Relaxed structures from a DFT study of Ta on Si's site at the 90° Shockley partial in Si (Fd-3m)

They can include metastable forms and reference structures, such as a clean host or a free molecule. Learned potentials proposed many of the starting structures, and made any amorphous part.

The defect in the dipole's cell (Si575Ta, charge +1), relaxed in r2SCAN:
576
Lattice="18.8433 -18.9121 -0.0004 21.0148 18.9121 -0.0003 0 0 15.3992" pbc="T T T"
Si 16.459 -12.988 0.048
Si 23.085 -12.993 0.046
Si 18.674 -12.206 0.041
Si 25.258 -12.161 0.038
Si 11.945 -9.826 0.034
Si 18.635 -9.848 0
Si 14.18 -9.034 0.001
Si 9.705 -5.785 0.049
Si 30.762 5.843 0.043
Si 32.981 6.697 0.049
Si 26.265 9.047 0.005
Si 21.789 9.849 0
Si 28.499 9.859 0.035
Si 15.162 12.181 0.031
Si 21.753 12.21 0.039
Si 17.337 13.008 0.039
Si 21.008 -16.152 0.102
Si 16.559 -15.347 0.089
Si 7.475 -6.654 0.054
Si 9.693 -3.369 0.07
Si 31.718 -2.777 0.081
Si 5.063 -2.749 0.11
Si 35.362 2.765 0.1
Si 8.649 2.897 0.129
Si 30.81 3.454 0.058
Si 4.342 3.566 0.103
Si 23.969 12.995 0.05
Si 17.23 15.361 0.09
Si 23.867 15.356 0.093
Si 19.409 16.165 0.098
Si 37.934 -0.39 0.189
Si 2.477 0.402 0.192
Si 35.673 0.407 0.239
Si 4.735 -0.393 0.261
Si 31.232 -0.448 0.267
Si 9.089 0.618 0.535
Si 11.36 0.629 1.425
Ta 27.086 -1.046 1.617
Si 15.742 -0.394 1.692
Si 24.577 0.401 1.725
Si 19.866 -3.553 1.834
Si 26.419 -3.629 1.802
Si 13.145 -3.47 1.825
Si 28.746 -2.883 1.836
Si 22.095 -2.754 1.828
Si 15.446 -2.739 1.821
Si 22.344 -0.408 1.781
Si 18.004 0.399 1.757
Si 18.289 2.747 1.817
Si 25.01 2.737 1.824
Si 11.779 2.911 1.784
Si 27.34 3.439 1.81
Si 13.994 3.596 1.803
Si 20.527 3.552 1.831
Si 14.057 5.935 1.843
Si 15.295 -9.836 1.931
Si 21.948 -9.845 1.92
Si 28.524 -9.799 1.865
Si 17.526 -9.057 1.92
Si 24.15 -9.046 1.912
Si 30.739 -6.791 1.859
Si 17.55 -6.696 1.879
Si 24.162 -6.697 1.873
Si 26.394 -5.976 1.852
Si 19.781 -5.911 1.871
Si 32.897 -5.938 1.944
Si 13.085 -5.85 1.881
Si 27.36 5.834 1.879
Si 20.637 5.911 1.869
Si 16.261 6.708 1.865
Si 22.872 6.697 1.879
Si 9.688 6.796 1.861
Si 16.281 9.054 1.904
Si 22.903 9.061 1.919
Si 11.908 9.805 1.864
Si 25.136 9.841 1.932
Si 18.478 9.857 1.916
Si 17.697 -16.14 2.022
Si 19.895 -15.35 2.019
Si 13.099 -13.006 1.982
Si 19.789 -12.993 1.972
Si 15.325 -12.206 1.969
Si 21.988 -12.2 1.965
Si 10.819 -9.019 1.96
Si 10.826 -6.616 1.962
Si 6.318 -5.886 1.984
Si 32.81 -3.593 1.99
Si 6.242 -3.514 2.021
Si 34.959 -2.747 2.015
Si 8.463 -2.648 2.031
Si 31.97 2.689 2.02
Si 5.44 2.767 2.038
Si 34.193 3.535 2.018
Si 7.569 3.658 2.042
Si 7.51 5.99 1.969
Si 29.61 6.634 1.957
Si 29.614 9.038 1.961
Si 18.438 12.212 1.957
Si 25.108 12.214 1.969
Si 20.637 13.003 1.969
Si 20.527 15.359 2.013
Si 22.726 16.15 2.024
Si 1.405 -0.402 2.11
Si 34.516 -0.411 2.145
Si 39.01 0.41 2.103
Si 5.803 0.42 2.21
Si 32.183 0.322 2.262
Si 8.084 -0.311 2.394
Si 12.374 -0.302 3.42
Si 28.043 0.341 3.475
Si 14.668 0.408 3.594
Si 23.169 -3.548 3.746
Si 25.397 -2.765 3.738
Si 12.023 -2.643 3.743
Si 19.062 -0.4 3.697
Si 25.612 -0.398 3.686
Si 21.31 0.416 3.713
Si 15.001 2.751 3.72
Si 17.224 3.543 3.745
Si 23.886 3.545 3.75
Si 10.777 3.758 3.735
Si 18.637 -9.844 3.85
Si 25.225 -9.834 3.843
Si 20.853 -9.055 3.841
Si 27.422 -9.066 3.795
Si 14.194 -6.665 3.811
Si 20.875 -6.697 3.8
Si 27.436 -6.745 3.799
Si 29.657 -6.091 3.791
Si 16.448 -5.902 3.799
Si 23.094 -5.903 3.795
Si 29.643 -3.796 3.782
Si 16.54 -3.54 3.755
Si 18.799 -2.752 3.758
Si 28.408 2.683 3.776
Si 21.617 2.763 3.752
Si 17.328 5.9 3.785
Si 23.984 5.909 3.798
Si 10.784 6.063 3.774
Si 13.003 6.74 3.772
Si 19.543 6.701 3.798
Si 26.243 6.662 3.808
Si 13.005 9.06 3.792
Si 19.573 9.06 3.836
Si 21.789 9.849 3.848
Si 15.195 9.853 3.826
Si 16.557 -15.349 3.94
Si 16.458 -12.989 3.898
Si 23.084 -12.996 3.897
Si 18.674 -12.204 3.891
Si 25.257 -12.167 3.889
Si 11.932 -9.842 3.885
Si 14.171 -9.045 3.852
Si 7.475 -6.653 3.904
Si 9.705 -5.784 3.899
Si 9.693 -3.369 3.92
Si 35.359 2.762 3.95
Si 30.743 3.399 3.916
Si 30.723 5.811 3.9
Si 32.956 6.672 3.902
Si 26.263 9.048 3.851
Si 28.498 9.86 3.885
Si 15.156 12.193 3.863
Si 21.753 12.21 3.887
Si 17.334 13.01 3.884
Si 23.969 12.995 3.899
Si 17.224 15.362 3.931
Si 23.867 15.355 3.941
Si 19.404 16.164 3.94
Si 21.008 -16.155 3.951
Si 31.752 -2.866 3.957
Si 5.063 -2.749 3.959
Si 37.902 -0.394 4.011
Si 2.477 0.4 4.04
Si 35.623 0.397 4.049
Si 8.651 2.897 3.979
Si 4.341 3.564 3.952
Si 4.736 -0.394 4.111
Si 31.248 -0.587 4.314
Si 9.092 0.618 4.384
Si 29.004 -0.626 5.324
Si 11.362 0.63 5.276
Si 15.738 -0.394 5.547
Si 22.383 -0.387 5.628
Si 17.997 0.401 5.616
Si 24.629 0.442 5.644
Si 11.78 2.912 5.635
Si 28.524 -9.803 5.72
Si 30.748 -6.805 5.727
Si 17.556 -6.692 5.728
Si 24.157 -6.705 5.725
Si 13.083 -5.851 5.732
Si 19.79 -5.903 5.722
Si 26.359 -5.937 5.703
Si 26.427 -3.599 5.669
Si 13.143 -3.471 5.677
Si 19.894 -3.545 5.681
Si 28.636 -2.912 5.658
Si 15.443 -2.739 5.674
Si 22.132 -2.738 5.681
Si 18.29 2.749 5.668
Si 24.984 2.779 5.684
Si 27.287 3.5 5.706
Si 13.995 3.597 5.654
Si 20.529 3.553 5.682
Si 14.058 5.935 5.693
Si 20.637 5.912 5.719
Si 27.345 5.876 5.746
Si 16.262 6.711 5.712
Si 22.872 6.697 5.729
Si 9.689 6.793 5.712
Si 16.28 9.057 5.747
Si 11.91 9.795 5.721
Si 13.095 -13.011 5.831
Si 19.787 -12.997 5.822
Si 15.322 -12.207 5.817
Si 21.984 -12.204 5.815
Si 21.945 -9.85 5.771
Si 15.295 -9.836 5.78
Si 17.527 -9.055 5.769
Si 10.817 -9.019 5.811
Si 24.14 -9.048 5.762
Si 10.826 -6.616 5.813
Si 32.916 -5.972 5.806
Si 6.317 -5.886 5.834
Si 7.511 5.988 5.82
Si 29.603 6.639 5.815
Si 29.612 9.042 5.813
Si 22.903 9.061 5.768
Si 25.136 9.84 5.781
Si 18.479 9.857 5.765
Si 18.437 12.212 5.804
Si 25.108 12.213 5.817
Si 20.636 13.003 5.816
Si 17.695 -16.144 5.869
Si 19.893 -15.353 5.867
Si 32.845 -3.639 5.868
Si 6.242 -3.514 5.871
Si 34.977 -2.754 5.87
Si 8.463 -2.648 5.88
Si 1.393 -0.405 5.949
Si 38.99 0.404 5.933
Si 31.962 2.67 5.871
Si 5.441 2.766 5.887
Si 34.185 3.53 5.863
Si 7.569 3.657 5.891
Si 20.525 15.359 5.858
Si 22.725 16.147 5.871
Si 34.588 -0.409 6.019
Si 5.806 0.419 6.058
Si 8.086 -0.311 6.242
Si 32.298 0.321 6.178
Si 12.373 -0.302 7.273
Si 28.051 0.321 7.326
Si 14.667 0.409 7.447
Si 19.076 -0.398 7.545
Si 25.767 -0.405 7.483
Si 27.422 -9.055 7.644
Si 27.426 -6.735 7.629
Si 29.644 -6.058 7.629
Si 16.452 -5.9 7.648
Si 23.095 -5.892 7.644
Si 29.651 -3.753 7.602
Si 16.549 -3.538 7.602
Si 23.197 -3.536 7.607
Si 18.81 -2.749 7.603
Si 25.416 -2.745 7.581
Si 12.022 -2.643 7.593
Si 21.33 0.415 7.565
Si 28.412 2.663 7.615
Si 15.003 2.752 7.572
Si 21.613 2.765 7.607
Si 17.226 3.545 7.597
Si 23.874 3.554 7.62
Si 10.776 3.757 7.586
Si 17.328 5.903 7.635
Si 10.783 6.062 7.626
Si 13.003 6.735 7.625
Si 13.008 9.053 7.648
Si 16.459 -12.988 7.747
Si 23.085 -12.996 7.745
Si 18.674 -12.203 7.74
Si 25.257 -12.164 7.738
Si 11.932 -9.843 7.734
Si 18.639 -9.843 7.699
Si 25.227 -9.831 7.69
Si 20.853 -9.052 7.69
Si 14.172 -9.044 7.701
Si 14.197 -6.664 7.66
Si 20.881 -6.693 7.651
Si 9.704 -5.784 7.749
Si 30.725 5.805 7.749
Si 23.977 5.917 7.655
Si 19.545 6.7 7.65
Si 26.231 6.681 7.676
Si 19.574 9.059 7.686
Si 26.258 9.06 7.709
Si 15.201 9.838 7.681
Si 21.79 9.847 7.7
Si 28.497 9.863 7.737
Si 15.17 12.171 7.724
Si 21.753 12.208 7.736
Si 17.342 13.004 7.737
Si 21.009 -16.154 7.798
Si 16.559 -15.347 7.786
Si 7.474 -6.651 7.754
Si 9.692 -3.369 7.77
Si 31.776 -2.882 7.812
Si 5.062 -2.75 7.807
Si 35.362 2.762 7.797
Si 8.65 2.896 7.829
Si 30.742 3.39 7.766
Si 4.342 3.564 7.801
Si 32.956 6.671 7.751
Si 23.97 12.989 7.75
Si 17.237 15.356 7.786
Si 23.866 15.352 7.79
Si 19.414 16.161 7.792
Si 37.934 -0.393 7.872
Si 2.475 0.399 7.878
Si 35.672 0.403 7.92
Si 4.733 -0.395 7.954
Si 31.328 -0.604 8.196
Si 9.088 0.617 8.235
Si 11.358 0.63 9.127
Si 29.081 -0.621 9.167
Si 15.745 -0.394 9.396
Si 24.686 0.409 9.421
Si 26.369 -5.929 9.547
Si 26.439 -3.593 9.505
Si 13.147 -3.47 9.525
Si 19.896 -3.542 9.531
Si 28.651 -2.901 9.501
Si 15.448 -2.739 9.521
Si 22.13 -2.736 9.525
Si 22.423 -0.388 9.474
Si 18.008 0.4 9.465
Si 18.292 2.749 9.521
Si 24.991 2.753 9.533
Si 11.779 2.911 9.486
Si 27.291 3.485 9.55
Si 13.994 3.596 9.505
Si 20.532 3.551 9.541
Si 14.058 5.934 9.546
Si 15.297 -9.834 9.63
Si 21.948 -9.847 9.619
Si 28.522 -9.798 9.567
Si 17.529 -9.053 9.619
Si 24.144 -9.042 9.609
Si 30.74 -6.789 9.564
Si 17.558 -6.69 9.577
Si 24.165 -6.699 9.57
Si 13.085 -5.85 9.58
Si 19.79 -5.9 9.57
Si 20.638 5.91 9.574
Si 27.35 5.863 9.593
Si 16.262 6.709 9.566
Si 22.873 6.697 9.589
Si 9.687 6.797 9.562
Si 16.282 9.054 9.605
Si 22.903 9.061 9.624
Si 11.906 9.807 9.567
Si 25.137 9.835 9.645
Si 18.48 9.854 9.616
Si 17.702 -16.14 9.716
Si 19.898 -15.349 9.715
Si 13.1 -13.009 9.679
Si 19.791 -12.994 9.67
Si 15.326 -12.204 9.666
Si 21.987 -12.201 9.663
Si 10.818 -9.019 9.66
Si 10.827 -6.615 9.662
Si 32.919 -5.983 9.654
Si 6.316 -5.886 9.685
Si 32.862 -3.655 9.718
Si 6.239 -3.514 9.721
Si 34.988 -2.757 9.722
Si 8.46 -2.648 9.73
Si 31.974 2.666 9.719
Si 5.438 2.766 9.737
Si 34.193 3.532 9.711
Si 7.568 3.657 9.741
Si 7.51 5.989 9.669
Si 29.605 6.637 9.663
Si 29.613 9.04 9.661
Si 18.442 12.208 9.656
Si 25.107 12.21 9.675
Si 20.64 13 9.668
Si 20.529 15.356 9.712
Si 22.728 16.148 9.722
Si 1.414 -0.402 9.798
Si 39.026 0.411 9.783
Si 34.628 -0.407 9.877
Si 5.798 0.419 9.907
Si 32.35 0.325 10.047
Si 8.08 -0.311 10.092
Si 12.372 -0.303 11.12
Si 28.103 0.316 11.187
Si 25.806 -0.409 11.293
Si 14.666 0.408 11.294
Si 23.202 -3.533 11.447
Si 25.422 -2.743 11.415
Si 12.021 -2.644 11.441
Si 19.088 -0.399 11.395
Si 21.349 0.408 11.404
Si 15.001 2.75 11.421
Si 17.223 3.544 11.447
Si 10.775 3.759 11.436
Si 18.642 -9.839 11.548
Si 25.227 -9.829 11.538
Si 20.856 -9.049 11.538
Si 27.422 -9.05 11.494
Si 14.198 -6.662 11.509
Si 20.884 -6.691 11.498
Si 27.428 -6.73 11.475
Si 29.645 -6.05 11.477
Si 16.453 -5.899 11.497
Si 23.098 -5.889 11.487
Si 29.654 -3.746 11.45
Si 16.55 -3.537 11.453
Si 18.811 -2.749 11.452
Si 28.429 2.658 11.459
Si 21.628 2.758 11.463
Si 23.897 3.54 11.473
Si 17.327 5.901 11.487
Si 23.988 5.904 11.51
Si 10.782 6.064 11.475
Si 26.252 6.642 11.543
Si 13.001 6.742 11.474
Si 19.543 6.701 11.501
Si 13.004 9.062 11.494
Si 19.573 9.06 11.539
Si 15.198 9.843 11.536
Si 16.571 -15.341 11.634
Si 16.467 -12.982 11.595
Si 23.085 -12.995 11.595
Si 18.68 -12.199 11.589
Si 25.257 -12.163 11.587
Si 11.935 -9.84 11.583
Si 14.174 -9.042 11.55
Si 7.473 -6.654 11.603
Si 9.704 -5.785 11.598
Si 9.691 -3.369 11.618
Si 31.788 -2.888 11.649
Si 35.379 2.77 11.642
Si 30.754 3.398 11.61
Si 30.732 5.809 11.595
Si 32.962 6.676 11.599
Si 26.267 9.035 11.568
Si 21.789 9.849 11.552
Si 28.498 9.86 11.587
Si 15.167 12.179 11.582
Si 21.753 12.21 11.59
Si 17.343 13.001 11.587
Si 23.968 12.995 11.602
Si 17.238 15.352 11.64
Si 23.866 15.356 11.642
Si 19.416 16.16 11.644
Si 21.007 -16.154 11.65
Si 5.062 -2.749 11.659
Si 37.971 -0.39 11.714
Si 2.473 0.4 11.739
Si 8.649 2.897 11.679
Si 4.341 3.565 11.651
Si 4.732 -0.393 11.81
Si 35.732 0.415 11.754
Si 31.364 -0.609 12.03
Si 9.087 0.618 12.084
Si 11.358 0.629 12.974
Si 29.149 -0.59 13.05
Si 15.742 -0.395 13.242
Si 24.697 0.423 13.203
Si 26.436 -3.573 13.346
Si 28.647 -2.866 13.338
Si 22.429 -0.396 13.325
Si 18.003 0.399 13.306
Si 11.778 2.91 13.334
Si 28.524 -9.796 13.415
Si 30.742 -6.783 13.41
Si 17.56 -6.688 13.427
Si 24.164 -6.697 13.415
Si 13.084 -5.85 13.429
Si 19.793 -5.902 13.418
Si 26.366 -5.916 13.391
Si 13.144 -3.47 13.374
Si 19.897 -3.543 13.381
Si 15.444 -2.739 13.369
Si 22.137 -2.743 13.371
Si 18.291 2.747 13.368
Si 25.026 2.753 13.396
Si 13.993 3.597 13.353
Si 20.53 3.551 13.384
Si 14.057 5.935 13.393
Si 20.638 5.91 13.421
Si 16.261 6.709 13.416
Si 22.873 6.694 13.435
Si 9.688 6.799 13.412
Si 11.906 9.812 13.417
Si 13.113 -12.995 13.527
Si 19.789 -12.994 13.521
Si 15.335 -12.196 13.514
Si 21.987 -12.201 13.513
Si 15.302 -9.828 13.479
Si 21.948 -9.847 13.468
Si 17.532 -9.05 13.468
Si 10.819 -9.019 13.509
Si 24.144 -9.041 13.457
Si 10.826 -6.616 13.511
Si 32.914 -5.962 13.513
Si 6.317 -5.886 13.534
Si 27.359 3.393 13.451
Si 27.375 5.804 13.469
Si 7.51 5.991 13.519
Si 29.613 6.635 13.513
Si 29.614 9.038 13.509
Si 16.281 9.054 13.456
Si 22.904 9.059 13.472
Si 25.136 9.84 13.487
Si 18.478 9.856 13.467
Si 18.438 12.211 13.51
Si 25.108 12.213 13.52
Si 20.637 13.004 13.52
Si 17.698 -16.141 13.571
Si 19.895 -15.35 13.568
Si 32.835 -3.628 13.583
Si 6.241 -3.514 13.571
Si 34.979 -2.757 13.57
Si 8.462 -2.648 13.58
Si 32.004 2.692 13.552
Si 5.439 2.768 13.587
Si 34.213 3.549 13.553
Si 7.568 3.659 13.591
Si 20.528 15.36 13.565
Si 22.726 16.151 13.575
Si 1.404 -0.401 13.661
Si 34.692 -0.4 13.691
Si 39.009 0.41 13.653
Si 5.801 0.42 13.759
Si 32.459 0.361 13.822
Si 8.082 -0.311 13.943
Si 12.373 -0.303 14.969
Si 25.632 -0.451 15.13
Si 14.667 0.408 15.142
Si 19.077 -0.399 15.235
Si 21.332 0.412 15.24
Si 27.424 -9.051 15.344
Si 27.438 -6.726 15.305
Si 29.653 -6.043 15.326
Si 16.454 -5.897 15.346
Si 23.083 -5.924 15.34
Si 29.625 -3.737 15.283
Si 23.144 -3.58 15.317
Si 16.546 -3.536 15.3
Si 25.349 -2.801 15.262
Si 18.805 -2.749 15.297
Si 12.022 -2.644 15.291
Si 15.001 2.75 15.269
Si 21.62 2.761 15.305
Si 17.223 3.543 15.295
Si 23.888 3.537 15.312
Si 10.775 3.758 15.285
Si 17.327 5.9 15.336
Si 10.783 6.063 15.323
Si 13.002 6.739 15.322
Si 19.543 6.701 15.349
Si 13.005 9.059 15.341
Si 25.228 -9.826 15.386
Si 20.849 -9.062 15.389
Si 14.201 -6.657 15.359
Si 20.868 -6.709 15.351
Si 28.89 0.142 15.352
Si 28.591 2.557 15.352
Si 23.986 5.903 15.354
Si 26.244 6.66 15.368
Si 19.573 9.06 15.387
Si 15.197 9.845 15.385
